compound  case  method  remark  result
AlH2I surface species on a Ni2Al3(10-11) slab with aluminum termination  -  rev-vdW-DF2  -  shortest Al(adsorbate)–Al(surface) bond length 2.54 Å; nearest-neighbour H_ads–Al_surf distance 1.75 Å; nearest-neighbour I_ads–Al_surf distance 2.80 Å; maximum Al-H bond length within the adsorbate 1.79 Å; r(Al–I) within the adsorbate 2.74 Å
Al(CH3)2* on Al-terminated Al3Ta(110) precovered by N(CH3)2* at 3.6 nm⁻²  1.4 nm² of surface per periodic cell  rev-vdW-DF2  the layer rearranges into a higher form than its reference, and a lower one may exist  shortest Al(adsorbate)–Al(surface) bond length 2.66 Å; nearest-neighbour Al_ads–Ta_surf distance 2.85 Å; nearest-neighbour C_ads–Al_surf distance 2.32 Å; maximum Al-C bond length within the adsorbate 2.13 Å; maximum C-H bond length within the adsorbate 1.11 Å